Formula  Case  Functional  Remark  Result
the aqueous oxidation of the Si-C bond of Si(OSiH3)2(OH)-CH3 (a cluster model of a low-k organosilicate) by H2SO5  3 further explicit waters, etchant at 1 mol/L, its parts already together, multistep oxidation  ωB97M-V/SMD//B3LYP-D4  this method missed its lab check  relative electronic energy of the pre-reactive complex (separated reactants set to zero) -41.7 kJ/mol; electronic energy of TS1 (Si–O bond formation and H transfer) relative to the separated reactants 27.2 kJ/mol; E_elec rel. to isolated reactants (INT, adduct) 15.7 kJ/mol; electronic energy of the product complex relative to the isolated reactants -388.2 kJ/mol
reaction SiN(CH3)2* → N(CH3)2* + Si* on Ru/Si-terminated CsCl-type RuSi(110) precovered with 6.2 C per nm²  periodic surface cell of 0.97 square nanometres  optB88-vdW//rev-vdW-DF2  the same calculation in rev-vdW-DF2 missed its lab check on clean surfaces' barriers; the surface itself rearranges; the saddle has no imaginary mode on a rigid slab; the layer rearranges into a higher form than its reference, and a lower one may exist; may include a further rebuilding of the surface; the barrier may be too low, as DFT didn't follow the whole path; the saddle is mainly another motion than the bond's breaking  reverse barrier height, Eb,rev, from products at infinite separation on the surface 1.58 eV